## VMgEu<sub>2</sub>O<sub>6</sub> in C2/m
r2SCAN meta-GGA results
plasma energy: 0.65 eV
Fermi velocity v<sub>F</sub> (rms): 0.39 ×10⁵ m/s
figure of merit ρ<sub>0λ</sub>: 47.3 ×10⁻¹⁶ Ω m²
minimum plasma energy ħω_p: 0.49 eV
ω<sub>p</sub>,max: 0.84 eV
electrical resistivity times electron mean free path (ρ·λ) for transport along the best axis: 30.8 ×10⁻¹⁶ Ω m²

## La6NiZn5 in Immm
r2SCAN meta-GGA results
plasma energy: 3.12 eV
Fermi velocity v<sub>F</sub> (rms): 3.91 ×10⁵ m/s
figure of merit ρ<sub>0λ</sub>: 22.4 ×10⁻¹⁶ Ω m²
minimum plasma energy ħω_p: 3.04 eV
ω<sub>p</sub>,max: 3.23 eV
electrical resistivity times electron mean free path (ρ·λ) for transport along the best axis: 20.1 ×10⁻¹⁶ Ω m²

## Ru<sub>5</sub>Ti<sub>3</sub>P<sub>4</sub> in Pm
r2SCAN meta-GGA results
plasma energy: 1.62 eV
Fermi velocity v<sub>F</sub> (rms): 1.59 ×10⁵ m/s
figure of merit ρ<sub>0λ</sub>: 32.1 ×10⁻¹⁶ Ω m²
minimum plasma energy ħω_p: 0.85 eV
ω<sub>p</sub>,max: 2.31 eV
electrical resistivity times electron mean free path (ρ·λ) for transport along the best axis: 16.6 ×10⁻¹⁶ Ω m²

## TiNb5C6 in C2/m
r2SCAN meta-GGA results
plasma energy: 6.20 eV
Fermi velocity v<sub>F</sub> (rms): 6.98 ×10⁵ m/s
figure of merit ρ<sub>0λ</sub>: 9.23 ×10⁻¹⁶ Ω m²
minimum plasma energy ħω_p: 5.81 eV
ω<sub>p</sub>,max: 6.40 eV
electrical resistivity times electron mean free path (ρ·λ) for transport along the best axis: 8.69 ×10⁻¹⁶ Ω m²